Computed values

HISS gives a substitutional nickel impurity at the titanium site (Ni_{Ti}) in anatase (titanium dioxide) (net spin 1 μB at charge -1 and 2 μB at charge -2) (remark: a lower electronic state was found; such barriers missed their lab check, and real ones can be far lower) a classical barrier to electron trapping by the defect in charge state -1, from configuration-coordinate curves of 0.35 eV and an electron capture barrier from Marcus theory (initial charge state -1) of 0.28 eV. HSE06 predicts that a substitutional lanthanum impurity at the zirconium site (La_{Zr}) in ordered Hf0.5Zr0.5O2 (P-1) (an ordered alloy) (remark: less sure for a partly filled d or f shell; the host's gap may be too narrow; not checked against measurements) has a (−1/+1) defect level above the top of the valence band of 1.01 eV. transition-state theory with Eckart tunneling on PW6B95-D3(BJ)//ωB97X-D3(BJ) predicts that the gas-phase abstraction Ti(CH3CH(CH3)O)4 + CH3 → Ti(CH3CH(CH2)O)(CH3CH(CH3)O)3 + CH4 (remark: not checked against measurements) has a log10(k∞/cm³ molecule⁻¹ s⁻¹) at 100 °C of -18.9, a log10(k∞/cm³ molecule⁻¹ s⁻¹) at 200 °C of -17.9, a log10(k∞/cm³ molecule⁻¹ s⁻¹) at 300 °C of -17.2 and a log10(k∞/cm³ molecule⁻¹ s⁻¹) at 400 °C of -16.6. rev-vdW-DF2 gives the dissociation of adsorbed CH3N into adsorbed CH2N and H on the Al/Ru-terminated RuAl(110) surface a TS C···H distance (bond cleavage) of 1.56 angstrom, an imaginary frequency of the transition state (magnitude, rigid slab) of 772 cm⁻¹, a total net Bader charge of the adsorbed species in the TS geometry of -0.94 e and a zero-point energy correction to the forward activation energy of -0.13 eV. PBEsol on r2SCAN+rVV10 geometries gives a short-circuited Pt(111)/wurtzite AlN(0001)/Pt(111) capacitor (8 cation planes thick, fcc Pt strained to fit the film, single domain, with 1/3 O added for each outermost cation at its top interface, polarized toward the top interface) (remark: the same calculation in HSE06 missed its lab check; an electrode reconstructed; an interface reacted) an electron Schottky barrier height with polarization pointing away from the interface of 2.95 eV, an electron Schottky barrier height with polarization pointing toward the interface of 1.75 eV, a Schottky barrier for holes ΦBp (P away from the contact) of 1.23 eV and a hole injection barrier at the electrode to which the polarization points of 2.43 eV. PBEsol on HSE06 geometries predicts that Ta on Hf's site next to Y on Hf's site in monoclinic HfO2 (P21/c) (charge +1, spin 1/2, about C1 symmetry, nucleus: Ta with 7 O at 1.90 to 2.20 Å, part of the defect, 3.71 Å from the atom with the most spin) (remark: transition-metal guests' couplings missed their lab check; the isotropic part lacks core polarization) has a ¹⁸¹Ta anisotropic hyperfine parameter b (A∥ = a + 2b) of 0.08 MHz. r2SCAN gives an interstitial antimony atom (Sb_{i}) in zircon-type hafnium silicate (in the lowest form on its migration path) (remark: a rival form or path lies close; not checked against measurements) a minimum eigenvalue of the elastic dipole tensor P(q = +3), electron chemical potential at the VBM (positive for a defect that expands the host) of 23.4 eV, an intermediate principal double-force moment of the defect (elastic dipole, positive = expansive), charge +3, Fermi level at the top of the valence band of 35.1 eV and a maximum principal elastic dipole, charge +3, EF − E_VBM = 0 (positive for expansion) of 44.6 eV. ωB97M-V/SMD//B3LYP-D4 with 12 explicit outer waters gives the aqueous half-reaction [WO2Cl2(OH)2]²⁻ + H⁺ + e⁻ ⇌ [WOCl2(OH)3]²⁻ (remark: the method's mean absolute error on like measurements is 0.19 V) a standard electrode potential vs SHE of -0.37 V. r2SCAN+rVV10 predicts that a polar o-phase (Pca21) Hf0.5Zr0.5O2 (111) layer between two grounded Rh (111) contacts (6 cation planes thick, ordered alloy, fcc Rh strained to fit the film, abrupt single-domain model, polarization counted from cubic fluorite, with 1/2 O added for each outermost cation at its top interface, polarized toward the top interface) (remark: not checked against measurements) has an out-of-plane electric field in the film (negative when opposite to the polarization) of 4.4 MV/cm. r2SCAN gives a Ga atom (bonded to 4 O; 3.91 Å from the defect) at interstitial H (charge +1; as a hydroxyl; nearest metals Ga at 2.5 Å, Ga at 2.5 Å, In at 2.8 Å, In at 2.8 Å and Ga at 3.2 Å) in amorphous InGaZnO4 (remark: not checked against measurements; a learned potential made the glass; includes a lasting rearrangement of the glass; without the cell's charged background, about 0.2 eV higher per unit of positive charge; with the core hole its sign may differ) an initial-state Ga 1s core-level shift (CLS) from the mean Ga binding energy in the defect-free film of -0.34 eV and a Ga 1s BE shift (initial state only, same atom, defective minus pristine) of -0.17 eV. PW6B95-D3(BJ)//ωB97X-D3(BJ) (ωB97X-V for some structures) predicts that the gas-phase addition reaction of WOF4 with Si2H6 giving W(SiH3O)(SiH3)F4 (remark: not checked against measurements) has an enthalpy of the singlet transition state relative to the separated reactants at 298 K of 146.3 kJ mol⁻¹. HSE06 on r2SCAN geometries gives an In atom (bonded to 6 O; 2.88 Å from the defect) at interstitial H (charge +1; as a hydroxyl; nearest metals Ga at 2.3 Å, In at 2.4 Å, In at 2.6 Å, Ga at 2.7 Å and In at 2.9 Å) in amorphous In-Ga oxide (In:Ga = 1:2) (remark: such values missed their lab check, which had only other elements; a learned potential made the glass) a quadrupole coupling constant C_Q of ¹¹⁵In of -110 MHz. optB88-vdW//rev-vdW-DF2 predicts that the surface step Ru(acac)3* → Ru(CH3C(O)CHC(CH2)O)(acac)2* + H* on a slab of Ru(0001) carrying 23.9 preadsorbed B atoms per nm² (1.59 nm² cell, acac: acetylacetonate) (remark: the same calculation in rev-vdW-DF2 missed its lab check on clean surfaces' barriers; the surface itself rearranges; the layer rearranges into a lower form than its reference; the search may have missed a lower arrangement of the layer) has a transition-state energy relative to the adsorbed reactant of 1.24 eV, an ETS relative to the gas-phase reactant of -0.74 eV and an ETS(covered) − ETS(clean), both relative to the gas phase of 2.14 eV. rev-vdW-DF2 predicts that the rearrangement cyclo[CH(CH3)CH2N(CH3)2SiHO]* → SiHN(CH2CH(CH3)(O))(CH3)2* on Ni (111) has a TS Si···O distance (bond cleavage) of 2.46 angstrom, an imaginary frequency of the transition state (magnitude, rigid slab) of 106 cm⁻¹, a total net Bader charge of the adsorbed species in the TS geometry of 0.26 e and a zero-point energy correction to the forward activation energy of -0.01 eV. LDA on rescaled PBEsol geometries predicts that a (320) slab of cubic iridium (Fm-3m) (unreconstructed, vicinal to (110)) (remark: not checked against measurements) has a work function φ of 5.27 eV. When Ir (fcc, Fm-3m) is measured, the work function is 5.27 eV. harmonic transition-state theory on rev-vdW-DF2 predicts that the reaction SiH3CH3* → CH3* + SiH3* on Si-terminated C54-TiSi2(111) precovered with 10.3 CH3 per nm² (1.36 nm² cell) (remark: this method missed its lab check on clean surfaces' barriers; the surface itself rearranges; the layer rearranges into a lower form than its reference; the layer has a lower arrangement that the search missed; counts from the reactant's rearranged layer; may include a further rebuilding of the surface; the barrier may be too low, as DFT didn't follow the whole path) has a log10 kf(200 °C) in s⁻¹ of -18.7, a log10 kf(300 °C) in s⁻¹ of -13.2 and a log10 kf(400 °C) in s⁻¹ of -9.3.